Task: estimate the r2SCAN result for Al$_{2}$GaInP$_{3}$As (Cm).
Answer: formation enthalpy -0.57 eV/atom

Task: estimate the LDA result for Cs$_4$Ca$_4$SbPAs$_2$ (#107).
Answer: formation enthalpy -0.91 eV/atom

Task: estimate the r2SCAN result for MgY$_3$N (#221) ((001)-plane biaxial strain: +1.5%).
Answer: average volume per atom 23.7 Å³/atom

Q: What does r2SCAN+rVV10 give for GeTe (#166)?
A: The a-axis length is 4.015 Å, the lattice constant c is 24.43 Å, the crystal density is 5.848 g/cm³ and the ⟨d$_{NN}$⟩ is 2.748 Å.
In the lab, GeTe (R3m) shows a density of 6.2 g/cm³.

Q: What does rev-vdW-DF2 give for CaZr2Co2 (I4/mmm)?
A: The average volume per atom is 19.6 Å³/atom.

Task: estimate the HSE06 result for Cd$_3$Zn$_2$Se$_2$Te$_3$ (#44) ((010)-plane biaxial strain: +2%).
Answer: calculated E$_{gap}$ 1.30 eV

Task: estimate the r2SCAN result for B$_4$Al$_2$PSb$_5$ (#156).
Answer: lowest ω$_{opt}$(Γ) (< 0 if imaginary) 40.53 cm^-1

Q: What does PET-MAD-S 1.6 (machine-learned potential) give for BaPdInGa (#160)?
A: The Hill shear modulus is 21.31 GPa, the Hill-averaged Young's modulus is 56.35 GPa, the elastic stiffness constant C$_{11}$ is 92.82 GPa, the elastic stiffness constant C$_{12}$ is 50.18 GPa, the elastic stiffness constant C$_{13}$ is 34.78 GPa and the elastic stiffness constant C$_{33}$ is 64.89 GPa.

Q: What does PBEsol give for Cd$_4$SbAsBr$_2$ (#82)?
A: The conduction-band effective mass is 0.06 m0.

Task: estimate the r2SCAN result for HfSnGe$_2$O$_8$ (#82).
Answer: lowest ω$_{opt}$(Γ) (< 0 if imaginary) 129.6 cm^-1, average lattice thermal conductivity at room temperature 7.076 W m⁻¹ K⁻¹, 300 K lattice thermal conductivity (LTC) transverse to the c axis 8.324 W m⁻¹ K⁻¹, lattice thermal conductivity parallel to c (300 K) 4.582 W m⁻¹ K⁻¹ and orientation-averaged phonon thermal conductivity at room temperature for isotopically pure material 7.154 W m⁻¹ K⁻¹

Q: What does HSE06 give for MgBaB2O5 (C2, No. 5) (+1% (100) biaxial strain, out-of-plane dimension fixed)?
A: The ⟨d$_{NN}$⟩ is 1.581 Å, the minimum first-shell distance around Ba is 2.725 Å and the maximum distance from Ba to its first-shell neighbors is 3.131 Å.

Task: estimate the r2SCAN result for Sc$_4$InC$_2$S (#187).
Answer: phonon contribution to the basal-plane electrical resistivity at room temperature 24.84 uOhm cm, 300 K lattice-scattering resistivity along c 5600 uOhm cm, electron-phonon coupling parameter 0.292 and mean free path l$_e$ of conduction electrons at room temperature 13.42 nm

Q: What does PET-OMat-S (machine-learned potential) give for K$_2$NaBr$_3$ (#71)?
A: The Hill shear modulus is 8.03 GPa, the Hill-averaged Young's modulus is 20.32 GPa, the maximum zone-centre phonon frequency ω$_{max}$ of the modelled cell is 129.8 cm^-1, the ν$_H$ is 0.266, the longitudinal sound velocity v$_l$ (polycrystalline) is 3.027 km/s and the polycrystalline transverse sound velocity is 1.709 km/s.

Task: estimate the PBEsol result for GaSbO$_4$ (#216).
Answer: calculated E$_{gap}$ 1.92 eV

Task: estimate the r2SCAN result for YSc$_5$AlN$_7$ (#160) (-2% [1-100] uniaxial strain).
Answer: a-axis length 3.141 Å, lattice constant c 54.64 Å, crystal density 4.622 g/cm³, ⟨d$_{NN}$⟩ 2.201 Å, minimum first-shell distance around Al 2.088 Å and maximum distance from Al to its first-shell neighbors 2.172 Å

Q: What does r2SCAN give for Al3PAs2 (P3m1) (+2% uniaxial strain along [1-100])?
A: The average transverse strain is -0.472 %.

Q: What does SevenNet-0 (machine-learned potential) give for Pt$_6$InSi (#123)?
A: The bulk modulus is 225 GPa.

Q: What does HSE06 give for FePdRhGe (F-43m)?
A: The average volume per atom is 13.9 Å³/atom.

Task: estimate the SevenNet-0+D3(BJ) (machine-learned potential) result for Ca$_2$In$_4$S$_5$O$_3$ (#8) (remark: doubtful: the cell and its end members may not have kept one structure).
Answer: mixing energy relative to CaIn$_2$O$_4$ and CaIn$_2$S$_4$ in the Fd-3m structure 54.77 meV/atom

Q: What does rSCAN give for Ca$_2$IrAgN (#123)?
A: The density of electronic states g(E) within roughly 0.4 eV on either side of the Fermi level is 0.369 states/eV per atom.

Task: estimate the MEAM (force field) result for B19 VPt (-1.6% [010] uniaxial strain).
Answer: strain energy 4.849 meV/atom and uniaxial stress (tension positive) -5.967 GPa

Task: estimate the PBEsol result for IrRhCdIn (F-43m).
Answer: lowest ω$_{opt}$(Γ) (< 0 if imaginary) 132.8 cm^-1

Task: estimate the r2SCAN-L result for Nb$_3$V$_2$Cr (#65) (remark: doubtful: the cell and its end members may not have kept one structure).
Answer: mixing energy relative to V$_5$Cr and Nb$_5$Cr in the Cmmm structure 29.17 meV/atom

Q: What does r2SCAN give for Ti$_4$NbCo$_3$ (#123)?
A: The magnetic moment per atom is 0.31 μB per atom.

Q: What does r2SCAN give for Ca3N2 (P-3m1)?
A: The average volume per atom is 17.3 Å³/atom.

Task: estimate the PBEsol+D3(BJ) result for Be$_4$CdSSe$_4$ (#44).
Answer: conduction-band effective mass 0.25 m0

Q: What does rVV10 give for SrSiSn$_3$ (#42) (in the SrAlSn$_3$ lattice) (remark: doubtful)?
A: The density of electronic states g(E) within roughly 0.2 eV on either side of the Fermi level is 0.406 states/eV per atom.

Task: estimate the PBEsol result for Cd$_2$GaBiO$_6$ (#146).
Answer: Hill shear modulus 60.18 GPa, Hill-averaged Young's modulus 158.8 GPa, elastic stiffness constant C$_{11}$ 268.5 GPa, elastic stiffness constant C$_{12}$ 135.9 GPa, elastic stiffness constant C$_{13}$ 94.38 GPa and elastic stiffness constant C$_{33}$ 175.9 GPa

Task: estimate the MACE-MPA-0 (machine-learned potential) result for AuZr$_{3}$N (Pm-3m).
Answer: lowest ω$_{opt}$(Γ) (< 0 if imaginary) 70.75 cm^-1

Task: estimate the r2SCAN+SOC result for BaSrSeSO$_8$ (#156) ((10-10)-plane biaxial strain: -1%).
Answer: calculated min. direct gap 4.969 eV

Q: What does r2SCAN+D3(BJ) give for KZrO3 (C2/m)?
A: The mean electronic dielectric constant ε$_∞$ is 3.650 and the directionally averaged long-wavelength refractive index is 1.911.

Task: estimate the HSE06+BSE result for BaCa$_2$S$_3$ (#164) (in the BaSr$_2$S$_3$ lattice).
Answer: n$_{BSE}$(589 nm) 2.401